First-principles data

compound  space group  system  theory  calculated bandgap energy [eV]  observed
TiSiC<sub>2</sub>  P3m1  at a pressure of 6 GPa  hybrid DFT (HSE06)  1.68  -
MgCuLa  P-62m  -  hybrid DFT (HSE06)  0.00  -
SnPtS2TeSe  C2/m  +1.2% uniaxial strain along [010]  HSE06+D3(BJ)  0.95  -
Mg<sub>2</sub>CdZn<sub>2</sub>Te<sub>5</sub>  R3m  -  HISS  2.49  -
RhIr2  I4/mmm  on the lattice of RhCu2  hybrid DFT (HSE06)  0.00  -
AlSeF  C2/m  -  rVV10  2.95  -
PtSi  Cmcm  -  WC  0.00  PtSi (phase not stated): band gap 0 eV (metallic, no gap)
Mg<sub>6</sub>SSe<sub>2</sub>Te<sub>3</sub>  Pm  -  hybrid DFT (HSE06)  2.78  -
VF5  Cc  at 2 GPa  HSE06+D3(BJ)  5.43  -
Ga<sub>5</sub>N<sub>3</sub>P<sub>2</sub>  R3m  -  hybrid DFT (HSE06)  0.00  -
ε-tricobalt nitride  -  -  AM05  0.00  -
AlBN2  P3m1  at 4 GPa  hybrid DFT (HSE06)  5.64  -
V<sub>2</sub>W  P-3m1  -  HISS  0.00  -
MnGaSn  I4mm  +0.5% biaxial strain in the (001) plane  LAK  0.00  -
Rb<sub>2</sub>I<sub>2</sub>BrCl  Cm  periodic 1/1 multilayer  DFT (r2SCAN)  2.26  -
YHgNS  R-3m  -  HSE06+D3(BJ)  0.78  -
MgZn3S2Se2  R3m  +1% uniaxial strain along [0001]  evGW0@r2SCAN  3.03  -
TiPtSi  F-43m  under biaxial strain of +1% in the (001) plane, other dimensions fixed  DD-RSH-CAM  1.42  -
GdHAt<sub>2</sub>  P6<sub>3</sub>/mmc  -  HSE06+D3(BJ)  2.85  -
K<sub>2</sub>NaBi  P6<sub>3</sub>/mmc  -1% isotropic strain within the (0001) plane  hybrid DFT (HSE06)  0.39  -
MnTe  Cmc21  +0.8% uniaxial strain along [100]  PBE0-1/3  4.30  unstrained MnTe (NiAs type, P63/mmc): band gap 1.3 eV
Ba<sub>4</sub>N<sub>2</sub>HCl  R-3m  at the lattice parameters of Sr<sub>4</sub>N<sub>2</sub>HCl  optB86b-vdW  0.47  -
Au<sub>2</sub>Cu<sub>2</sub>InSn  I4mm  -  hybrid DFT (HSE06)  0.00  -
RuIrGa<sub>2</sub>  P4/mmm  -  hybrid DFT (HSE06)  0.00  -
Ti2W  Cmcm  -  HSEsol+SOC  0.00  -
Sc<sub>4</sub>AlC<sub>2</sub>Sb  P-6m2  -  r2SCAN+D3(BJ)-ATM+SOC  0.00  -
Ta2PtPd  Cmmm  +1% biaxial strain in the (001) plane  LAK  0.00  -
Ti2Pt2NiCuAl2  P-4m2  -3% uniaxial strain along [001]  hybrid DFT (HSE06)  0.00  -
GaAl<sub>2</sub>Sb<sub>3</sub>  P3m1  at a pressure of 2 GPa  evGW0@r2SCAN  1.53  -
SrLaKSSe<sub>2</sub>  Cmcm  -  DFT (PBEsol)  2.04  -
ScInAl<sub>2</sub>N<sub>4</sub>  R-3m  at a pressure of 5 GPa  SOGGA  1.41  -
Cd<sub>3</sub>Hg<sub>2</sub>STe<sub>4</sub>  Imm2  -  hybrid DFT (HSE06)  0.66  -